DFT results

With GGA-PBEsol, we obtain for InGa2Sb3 (I-4m2) a shear modulus (Hill average) of 26.29 GPa, a Young's modulus (Hill average) of 66.72 GPa, an elastic constant C11 of 87.05 GPa, an elastic constant C12 of 20.86 GPa, an elastic constant C13 of 35.90 GPa and an elastic constant C33 of 73.64 GPa.

With SevenNet-l3i5+D3(BJ) (machine-learned potential), we obtain for Ca2Sr3BaO6 (C2/m, monoclinic) a shear modulus (Hill average) of 54.76 GPa, a Young's modulus (Hill average) of 135.8 GPa, a highest zone-centre vibration of the computed cell of 409.8 cm⁻¹, a Poisson's ratio (Hill average) of 0.240, a longitudinal speed of sound in a polycrystal of 5.810 km/s and a transverse speed of sound in a polycrystal of 3.400 km/s.

With SevenNet-l3i5 (machine-learned potential), we obtain for Na6OTe2 (P-3m1, trigonal) a shear modulus (Hill average) of 14.52 GPa, a Young's modulus (Hill average) of 36.36 GPa, an elastic constant C11 of 46.34 GPa, an elastic constant C12 of 14.17 GPa, an elastic constant C13 of 15.68 GPa and an elastic constant C33 of 36.86 GPa.

With PET-OMAD-S (machine-learned potential), we obtain for Nb2TiN3 (P63mc, hexagonal) a shear modulus (Hill average) of 44.10 GPa, a Young's modulus (Hill average) of 124.0 GPa, an elastic constant C11 of 250.2 GPa, an elastic constant C12 of 185.8 GPa, an elastic constant C13 of 196.4 GPa and an elastic constant C33 of 370.0 GPa.